Calculated properties

EAM (force field) predicts that Co₂Ni₃Ag (space group P4/mmm, #123) ((001)-plane biaxial strain: -1.5%) has an E_strained − E_unstrained of 2.243 meV atom⁻¹ and an average in-plane stress (σ_xx + σ_yy)/2 (tensile > 0) of -2.039 GPa. MACE-MPA-0+D3(BJ) (machine-learned potential) gives Ba₃Sn₂O₇ (space group Cmmm, #65) ((001)-plane biaxial strain: +1%) an E_strained − E_unstrained of 1.630 meV atom⁻¹ and an average in-plane stress (σ_xx + σ_yy)/2 (tensile > 0) of 1.546 GPa. DFT-LDA gives L12 Ag₃In (+3.6% [110]/[001] shear strain) (remark: doubtful) an E_strained − E_unstrained of 1.434 meV atom⁻¹. CHGNet 0.3.0 (machine-learned potential) gives Lu₂AsBi (space group R-3m, #166) ((0001)-plane biaxial strain: +1.2%) an E_strained − E_unstrained of 0.823 meV atom⁻¹ and an average in-plane stress (σ_xx + σ_yy)/2 (tensile > 0) of 0.365 GPa. r²SCAN gives zinc blende HgSe ((111)-plane biaxial strain: -1%) an E_strained − E_unstrained of 1.516 meV atom⁻¹ and an average in-plane stress (σ_xx + σ_yy)/2 (tensile > 0) of -0.808 GPa. GFN1-xTB (tight binding) gives In2Al5P3As4 (space group R3m) (-3% uniaxial strain along [0001]) an E_strained − E_unstrained of 5.858 meV atom⁻¹ and a uniaxial normal stress (compression negative) of -2.664 GPa. PET-OMat-S (machine-learned potential) predicts that Ca4N2ClI (space group P-6m2) (-3% uniaxial strain along [11-20], other dimensions held) has an E_strained − E_unstrained of 7.517 meV atom⁻¹ and a uniaxial normal stress (compression negative) of -3.882 GPa. r²SCAN gives CsBe₄P₃ (space group P4/mmm, #123) (+2% strain applied along the [100] axis) an E_strained − E_unstrained of 3.081 meV atom⁻¹ and a uniaxial normal stress (compression negative) of 2.836 GPa. PBEsol+D3(BJ) predicts that InAl₂NAs₂ (space group P3m1, #156) ((0001)-plane biaxial strain: -3%) has an E_strained − E_unstrained of 20.34 meV atom⁻¹ and an average in-plane stress (σ_xx + σ_yy)/2 (tensile > 0) of -5.585 GPa. vdW-DF2 gives Mg₂ZnO₃ (space group P4/nmm, #129) (-1.5% strain applied along the [100] axis) an E_strained − E_unstrained of 1.856 meV atom⁻¹ and a uniaxial normal stress (compression negative) of -3.805 GPa. GGA-PBEsol predicts that Mg₃ZnO₄ (space group P-6m2, #187) (+3% strain applied along the [11-20] axis) has an E_strained − E_unstrained of 2.680 meV atom⁻¹ and a uniaxial normal stress (compression negative) of 2.595 GPa. DFT-LDA gives Al5C3N (space group P63mc) (+1% uniaxial strain along [11-20]) an E_strained − E_unstrained of 0.989 meV atom⁻¹ and a uniaxial normal stress (compression negative) of 2.910 GPa. LAK gives Zn₂SSe (space group P-4m2, #115) (+2.4% biaxial strain in (001), no Poisson relaxation) an E_strained − E_unstrained of 10.12 meV atom⁻¹ and an average in-plane stress (σ_xx + σ_yy)/2 (tensile > 0) of 3.101 GPa. GGA-PBEsol gives Y₂LuAlO₆ (space group R-3, #148) (+2% biaxial strain in (10-10), no Poisson relaxation) an E_strained − E_unstrained of 9.349 meV atom⁻¹ and an average in-plane stress (σ_xx + σ_yy)/2 (tensile > 0) of 5.976 GPa. r²SCAN+D3(BJ)-ATM predicts that Al2WO6 (space group P-31m) (-3.6% biaxial strain in the (0001) plane) has an E_strained − E_unstrained of 40.66 meV atom⁻¹ and an average in-plane stress (σ_xx + σ_yy)/2 (tensile > 0) of -20.39 GPa. rVV10 predicts that GaS (space group R-3m) (+2.25% shear strain between [11-20] and [0001]) has an E_strained − E_unstrained of 0.342 meV atom⁻¹ and a shear stress τ of 0.216 GPa. PET-OMat-S (machine-learned potential) predicts that Zn₄InGaO₇ (space group P6₃/mmc, #194) (uniaxial strain ∥ [1-100]: +3%, transverse dimensions constant) has an E_strained − E_unstrained of 6.976 meV atom⁻¹ and a uniaxial normal stress (compression negative) of 5.920 GPa. GGA-PBEsol gives cubic BaSi₂ ((111)-plane biaxial strain: -1%) an E_strained − E_unstrained of 2.179 meV atom⁻¹ and an average in-plane stress (σ_xx + σ_yy)/2 (tensile > 0) of -1.399 GPa. GGA-PBEsol gives Al3NAs2 (space group I-4m2) (+1.5% biaxial strain in the (001) plane) an E_strained − E_unstrained of 3.341 meV atom⁻¹ and an average in-plane stress (σ_xx + σ_yy)/2 (tensile > 0) of 2.022 GPa. r²SCAN predicts that Al4SiC4 (space group P63mc) (+0.75% uniaxial strain along [11-20]) has an E_strained − E_unstrained of 0.659 meV atom⁻¹ and a uniaxial normal stress (compression negative) of 2.502 GPa. GGA-PBEsol gives InGa₅P₃Sb₃ (space group P3m1, #156) (-3% biaxial strain in (11-20), no Poisson relaxation) an E_strained − E_unstrained of 20.41 meV atom⁻¹ and an average in-plane stress (σ_xx + σ_yy)/2 (tensile > 0) of -4.667 GPa. vdW-DF predicts that chalcopyrite CuBS₂ (+0.5% strain applied along the [110] axis) has an E_strained − E_unstrained of 0.157 meV atom⁻¹ and a uniaxial normal stress (compression negative) of 0.647 GPa. r²SCAN+D3(BJ) predicts that YLu₂F₃Br₆ (space group C2/m, #12) (-0.5% strain applied along the [001] axis) has an E_strained − E_unstrained of 0.080 meV atom⁻¹ and a uniaxial normal stress (compression negative) of -0.184 GPa. GGA-PBEsol predicts that rhombohedral Al₄C₃ (space group R-3m, #166) (+1.12% [1-100]/[0001] shear strain) has an E_strained − E_unstrained of 0.471 meV atom⁻¹ and a shear stress τ of 1.182 GPa. BEEF-vdW predicts that KHS (space group P2₁/m, #11) ((001)-plane biaxial strain: -2.4%) has an E_strained − E_unstrained of 3.837 meV atom⁻¹ and an average in-plane stress (σ_xx + σ_yy)/2 (tensile > 0) of -0.979 GPa. SCAN predicts that ScInAl2N4 (space group P-4m2) (+0.8% biaxial strain in the (001) plane) has an E_strained − E_unstrained of 0.416 meV atom⁻¹ and an average in-plane stress (σ_xx + σ_yy)/2 (tensile > 0) of 1.441 GPa. DFT-LDA predicts that ScSbSe₃ (space group P2₁/m, #11) (-2% strain applied along the [100] axis) has an E_strained − E_unstrained of 2.532 meV atom⁻¹ and a uniaxial normal stress (compression negative) of -1.620 GPa. r²SCAN gives CdZnTe2 (space group Pmm2) (-1% biaxial strain in the (001) plane) an E_strained − E_unstrained of 1.047 meV atom⁻¹ and an average in-plane stress (σ_xx + σ_yy)/2 (tensile > 0) of -0.534 GPa. HSE predicts that MoNiAl₂ (space group Fm-3m, #225) ((001)-plane biaxial strain: +1%) (remark: doubtful) has an E_strained − E_unstrained of 2.123 meV atom⁻¹. r²SCAN+rVV10 predicts that PbNb₂O₆ (space group C2/m, #12) (+3% biaxial strain in (001), no Poisson relaxation) has an E_strained − E_unstrained of 21.00 meV atom⁻¹ and an average in-plane stress (σ_xx + σ_yy)/2 (tensile > 0) of 7.227 GPa. HISS predicts that AsTe₂ (space group C2/m, #12) (+3% [001]/[010] shear strain) (remark: doubtful: this method may have relaxed the cell to another structure than the given one) has an E_strained − E_unstrained of -9.042 meV atom⁻¹ and a shear stress τ of -0.059 GPa. GGA-PBEsol predicts that Li₃SbS₄ (space group P-43m, #215) ((001)-plane biaxial strain: -0.5%) has an E_strained − E_unstrained of 0.123 meV atom⁻¹ and an average in-plane stress (σ_xx + σ_yy)/2 (tensile > 0) of -0.187 GPa.